Within PBE, AuK2 (Fm-3m, no. 225) is found to have a calculated electronic band gap of 0.00 eV.